Calculations on AlGe2Si2As [P3m1] with r2SCAN yield a ΔEf of -0.2 eV per atom.
With fully quasi-harmonic phonons in HSE06 (with r²SCAN's k-mesh correction), we obtain for cubic Mg4P6ON12 [No. 217] a full-QHA orientation-averaged linear expansion coefficient αL at 300 K with the HSE06 hybrid functional of 3.3 ppm/K.
Calculations on Sr2Hf3O8 [C2/m] with r²SCAN0, of the electrons alone, at long wavelengths yield a birefringence Δn of 0.139 and a refraction index of 1.803.
With r²SCAN+rVV10, we obtain for SrTh2B2O8 [R-3m] (remark: without LO-TO splitting) a top zone-centre optical mode of 937 cm^-1.
Calculations on orthorhombic Zn2Ga3N4 [No. 55] with r2SCAN yield a ΔEf of -0.4 eV per atom.
Calculations on rhombohedral TlInSe2 [No. 160] (temperature: 300, bands: hse06, carriers: electrons, doping: 19) with strained cells' levels (r²SCAN, without spin-orbit coupling) yield a conduction-band deformation potential of 0.9 eV.
With Boltzmann equation in r²SCAN, with Pd's mass set to 195.1, we obtain for tetragonal Zr2PdPtSn2 [No. 115] (temperature: 300, mass of: Pd, mass: 195.1) a r2SCAN Boltzmann-transport lattice thermal conductivity κ_lat at 300 K, averaged over x, y and z, with the mass of one element artificially changed of 14.34 W/(m K), a lattice thermal conductivity along the most conductive direction at 300 K (BTE, r2SCAN, atomic mass of one element changed) of 14.37 W/(m K), a r2SCAN BTE phonon thermal conductivity κph in the direction of poorest heat conduction at 300 K, with one element assigned a different mass of 14.26 W/(m K), a κL,max/κL,min at 300 K (r²SCAN, BTE, mass of one element modified) of 1.01, an isotopically pure average lattice thermal conductivity at 300 K (r2SCAN, BTE, one element's mass changed) of 15.29 W/(m K) and a r²SCAN BTE mode-averaged phonon linewidth normalized by frequency at 300 K with mass substitution on one element of 0.37 %.
Calculations on NaBa4Be2Zr2B6O18ICl2 [P42nm] with r²SCAN, of the electrons alone, at long wavelengths yield a birefringence Δn of 0.015 and a refraction index of 1.764.
Calculations on cubic MgHfF6 [No. 225] with HSE06 yield a highest principal lattice thermal conductivity at 300 K from the Peierls–Boltzmann equation with the HSE06 hybrid functional of 3.75 W/(m K).
Calculations on SrLaC4 [C2/m] with r2SCAN yield a minimum plasma energy over polarizations of 2.65 eV, an intermediate principal plasma energy normalized to the largest of 0.84, a solar-weighted absorptance of a planar surface of 51 %, a T_vis (daylight, 200 nm thick film) of 34 %, a plasmonic quality factor −ε1/ε2 at 555 nm of 0.00 and a R(555 nm) of 4 %.
Calculations on cubic PtIn [No. 221] with r²SCAN+rVV10 yield a modulus of rigidity of 22 GPa and an elastic modulus of 64 GPa.
Calculations on tetragonal Be2PtS3 [No. 115] (temperature: 300) with Boltzmann equation in PET-MAD, on a structure that the potential relaxed and DFT didn't yield an isotropic average of the lattice thermal conductivity κl at 300 K from MLP-based BTE calculations of 38.23 W/(m K), a κL along the highest-κL direction (BTE, MLIP, 300 K) of 52.50 W/(m K), a phonon thermal conductivity κph in the direction where it is lowest, from the Boltzmann equation with an ML potential at 300 K of 9.68 W/(m K), a κL,max/κL,min at 300 K (MLIP, BTE) of 5.43, a MLIP-BTE average κ_lat at 300 K with no isotope scattering of 39.81 W/(m K) and an average phonon linewidth as a percentage of frequency at 300 K from a BTE calculation with a machine learning potential (MLP) of 0.34 %.